Calculated properties

| Compound | System | Method | Remark | Result |
|---|---|---|---|---|
| Si(100)(2×1) with two F atoms per dimer (one on each Si) | etch step F(g) → F (on the site's own Si), with the surface's Si-Si parted (the first reaction of F• near the Si-Si dimer bond of (*Si)2(*SiF)SiF; biaxially strained by -2%), A_cell = 1.14 nm² | HSE06-D3(BJ)//r2SCAN+rVV10 | its k-points omit Γ, so the gap may be too wide | calculated HOMO–LUMO gap of the thin slab before the step, including surface states 1.87 eV; E_HOMO (slab, before reaction, vs. vacuum) -6.96 eV; slab LUMO energy vs. vacuum before the reaction step -5.09 eV; calculated electronic gap of the thin slab model with surface-bound products, counting surface states 0.84 eV |
| beta-Si3N4 | (Mg(Si) + Si(N)) complex, charge -2, spin 1/2, on the N site with 3 Si at a mean 1.74 Å, about Cs symmetry, nucleus: N with 3 Si at 1.69 to 1.78 Å, 2.83 Å from the atom with the most spin, mean of 2 alike | HSE06 | - | Np↑ − Np↓ in the atom's PAW sphere 0.034 electrons |
| ZrO2, tetragonal, S.G. P42/nmc, cation sites 6.25% Ca and 12.5% Nb | zero external stress, random alloy modelled by one Zr26Nb4Ca2O64 SQS | r²SCAN | not checked against measurements; the tetragonal cell is distorted, and is tetragonal only on average; the cell is held, and may deform if free | ε∞ (mean) 5.04 |
| beta-Ga2O3 | Mo(Ga) center, charge 0, spin 3/2, on the Ga site with 6 O at a mean 2.00 Å, about Cs symmetry, nucleus: Ga with 6 O at 1.93 to 2.08 Å, 3.09 Å from the atom with the most spin, mean of 2 alike | HSE06 | the isotropic part lacks core polarization | ⁶⁹Ga isotropic hyperfine coupling 48.3 MHz; anisotropic part (A∥ − a_iso)/2 of the ⁶⁹Ga hyperfine interaction 0.85 MHz |